Simulation summary

H2 adsorbed at Ru(10-15) with 1.8 nm⁻² of pre-adsorbed chd, 1.69 nm² cell, chd: 1,3-cyclohexadiene
functional: r2SCAN+rVV10//rev-vdW-DF2
remark: the same calculation in rev-vdW-DF2 missed its lab check on clean surfaces; an adsorbed state may be short-lived; it may split as it lands; the clean surface's cell may differ in width
change in adsorption energy from the clean surface (positive if weaker): 0.06 eV

CH2 adsorbed on the Mo(110) surface at an ethylbenzene precoverage of 1.7 nm⁻², 1.75 nm² cell, PhEt: ethylbenzene
functional: rev-vdW-DF2
remark: this method missed its lab check on clean surfaces; the search may have missed a lower arrangement of the layer; the clean surface's cell may differ in width
change in adsorption energy from the clean surface (positive if weaker): -0.01 eV

H2 on F-precovered Rh(111) (11.9 F/nm²), simulation cell of 1.01 nm² in the surface plane
functional: r2SCAN+rVV10//rev-vdW-DF2
remark: the same calculation in rev-vdW-DF2 missed its lab check on clean surfaces; it may split as it lands; the slab's lower magnetic state isn't used
change in adsorption energy from the clean surface (positive if weaker): 0.22 eV